DFT results

| Formula | Case | Method | Remark | Segregation energy from a substitutional site in bulk CuAl2 (negative if bound) (most stable site) [eV] |
|---|---|---|---|---|
| θ-CuAl2 with W substituted on Al sites at the (112)[1-10] symmetric tilt grain boundary | 1 solute atom per 0.83 nm² | PBEsol | not checked against measurements | -0.65 |